gaseous CH3I, name: iodomethane | binary-encounter-Bethe (BEB) theory on Hartree-Fock orbitals with an ωB97M-V threshold (remark: not checked against measurements) | total electron impact ionisation cross-section at 10 eV 0.288 Å² | total electron impact ionisation cross-section at 12 eV 1.24 Å² | total electron impact ionisation cross-section at 15 eV 2.64 Å² | total electron impact ionisation cross-section at 20 eV 4.66 Å² | total electron impact ionisation cross-section at 30 eV 7.10 Å² | total electron impact ionisation cross-section at 50 eV 8.60 Å²
gaseous Ti(O)H, name: hydridooxotitanium | binary-encounter-Bethe (BEB) theory on Hartree-Fock orbitals with an ωB97M-V threshold (remark: not checked against measurements; its ionization threshold is unsure; Hartree-Fock's electronic state may differ from DFT's) | total electron impact ionisation cross-section at 10 eV 0.507 Å² | total electron impact ionisation cross-section at 12 eV 1.06 Å² | total electron impact ionisation cross-section at 15 eV 2.21 Å² | total electron impact ionisation cross-section at 20 eV 3.71 Å² | total electron impact ionisation cross-section at 30 eV 5.36 Å² | total electron impact ionisation cross-section at 50 eV 6.43 Å²
gaseous Zr(vinyl)4, name: tetravinylzirconium | binary-encounter-Bethe (BEB) theory on Hartree-Fock orbitals with an ωB97M-V threshold (remark: not checked against measurements; Hartree-Fock's electronic state may differ from DFT's) | total electron impact ionisation cross-section at 10 eV 0.380 Å² | total electron impact ionisation cross-section at 12 eV 2.04 Å² | total electron impact ionisation cross-section at 15 eV 5.09 Å² | total electron impact ionisation cross-section at 20 eV 10.3 Å² | total electron impact ionisation cross-section at 30 eV 17.7 Å² | total electron impact ionisation cross-section at 50 eV 23.4 Å²
gaseous IrH(PF3), name: hydrido(trifluorophosphine)iridium | binary-encounter-Bethe (BEB) theory on Hartree-Fock orbitals with an ωB97M-V threshold (remark: not checked against measurements; Hartree-Fock's electronic state may differ from DFT's) | total electron impact ionisation cross-section at 10 eV 0.331 Å² | total electron impact ionisation cross-section at 12 eV 1.02 Å² | total electron impact ionisation cross-section at 15 eV 2.29 Å² | total electron impact ionisation cross-section at 20 eV 4.33 Å² | total electron impact ionisation cross-section at 30 eV 7.79 Å² | total electron impact ionisation cross-section at 50 eV 10.9 Å²
gaseous AsMe3, name: trimethylarsine | binary-encounter-Bethe (BEB) theory on Hartree-Fock orbitals with an ωB97M-V threshold (remark: not checked against measurements) | total electron impact ionisation cross-section at 10 eV 0.363 Å² | total electron impact ionisation cross-section at 12 eV 0.930 Å² | total electron impact ionisation cross-section at 15 eV 2.18 Å² | total electron impact ionisation cross-section at 20 eV 5.18 Å² | total electron impact ionisation cross-section at 30 eV 9.35 Å² | total electron impact ionisation cross-section at 50 eV 12.5 Å²
gaseous AlBr3(NCMe), name: (acetonitrile)tribromoaluminium | binary-encounter-Bethe (BEB) theory on Hartree-Fock orbitals with an ωB97M-V threshold (remark: not checked against measurements) | total electron impact ionisation cross-section at 10 eV 0.0533 Å² | total electron impact ionisation cross-section at 12 eV 1.21 Å² | total electron impact ionisation cross-section at 15 eV 4.45 Å² | total electron impact ionisation cross-section at 20 eV 9.37 Å² | total electron impact ionisation cross-section at 30 eV 15.6 Å² | total electron impact ionisation cross-section at 50 eV 20.0 Å²
gaseous AsF2, name: arsenic difluoride | binary-encounter-Bethe (BEB) theory on Hartree-Fock orbitals with an ωB97M-V threshold (remark: not checked against measurements) | total electron impact ionisation cross-section at 10 eV 0.0746 Å² | total electron impact ionisation cross-section at 12 eV 0.261 Å² | total electron impact ionisation cross-section at 15 eV 0.534 Å² | total electron impact ionisation cross-section at 20 eV 1.21 Å² | total electron impact ionisation cross-section at 30 eV 2.74 Å² | total electron impact ionisation cross-section at 50 eV 4.25 Å²
gaseous InH(OH), name: hydrido(hydroxo)indium | binary-encounter-Bethe (BEB) theory on Hartree-Fock orbitals with an ωB97M-V threshold (remark: not checked against measurements) | total electron impact ionisation cross-section at 10 eV 0.272 Å² | total electron impact ionisation cross-section at 12 eV 0.562 Å² | total electron impact ionisation cross-section at 15 eV 1.29 Å² | total electron impact ionisation cross-section at 20 eV 2.57 Å² | total electron impact ionisation cross-section at 30 eV 4.23 Å² | total electron impact ionisation cross-section at 50 eV 5.83 Å²